crystal & space group & system & theory & remark & E_surf [J m⁻²] \\
\hline
tetragonal thallium silver bismuth fluoride (TlAg7Bi8F32) & P4/mmm, no. 123 & (101) face & DFT (r2SCAN) & - & 0.32 \\
pre-perovskite PbTiO3 & I4/m & (110) surface & DFT (r2SCAN) & - & 0.40 \\
tetragonal calcium lutetium oxide (CaLu2O4) & P4122, no. 91 & (100) face & DFT (r2SCAN) & - & 1.34 \\
monoclinic copper nickel silicide (Cu2NiSi) & P21/m, no. 11 & (201) face, spin-unpolarized & DFT (r2SCAN) & - & 1.42 \\
Hf2SiN4 & Fd-3m & (100) surface & DFT (PBEsol) & - & 1.50 \\
monoclinic La3AgSb2Te2 & Cc, no. 9 & (110) face & r2SCAN+rVV10 & may be polar & 0.92 \\
monoclinic Cs2SnTeSe2 & C2/m, no. 12 & (010) face & DFT (r2SCAN) & - & 0.13 \\
triclinic sodium molybdenum telluride (Na2Mo3Te4) & P-1, no. 2 & (010) face & r2SCAN+rVV10 & - & 0.41 \\
Mg9Zn2As4Te5 & R-3m & (10-14) surface & r2SCAN+rVV10 & - & 0.69 \\
tetragonal hafnium germanide (HfGe) & I41/amd, no. 141 & (112) face & DFT (r2SCAN) & - & 1.08 \\
orthorhombic titanium iron aluminum antimonide (Ti3Fe3AlSb3) & Imm2, no. 44 & (101) face, spin-unpolarized & DFT (r2SCAN) & may be polar & 1.50 \\
tetragonal Lu-Au-Al compound LuAuAl2 & P4/mmm, no. 123 & (221) face & DFT (PBEsol) & - & 1.27 \\
rhombohedral CaInGe2Te4 & R-3m, no. 166 & (01-15) face & DFT (r2SCAN) & - & 0.25 \\
orthorhombic P2O5 & Fdd2, no. 43 & (201) face & DFT (r2SCAN) & - & 0.65 \\
tetragonal Zr-Ag-In compound Zr5AgIn2 & I4/mcm, no. 140 & (210) face & DFT (r2SCAN) & - & 1.56 \\
X1 phase Y2SiO5 & - & (100) face & DFT (r2SCAN) & - & 0.81 \\
hexagonal Ho3CuGeS7 & P63, no. 173 & (10-10) face & DFT (r2SCAN) & - & 0.68 \\
orthorhombic magnesium zinc oxide (MgZn3O4) & Pmn21, no. 31 & (230) face & DFT (r2SCAN) & - & 1.23 \\
tetragonal zirconium silicide (Zr3Si2) & P4/mbm, no. 127 & (201) face & DFT (r2SCAN) & - & 1.96 \\
orthorhombic V-Ni-Pt compound VNiPt2 & Pmmn, no. 59 & (001) face, spin-unpolarized & DFT (r2SCAN) & - & 1.99 \\
Y2CdSe4 & Cmc21 & (130) surface & r2SCAN+rVV10 & - & 0.66 \\
hexagonal lanthanum silver tin sulfide (La3AgSnS7) & P63, no. 173 & (10-10) face & r2SCAN+rVV10 & - & 0.76 \\
B37N35 & Pm & (100) surface & DFT (r2SCAN) & - & 1.67 \\
cubic zirconium niobium arsenide (Zr3NbAs4) & Pm-3m, no. 221 & (310) face & DFT (r2SCAN) & - & 0.92 \\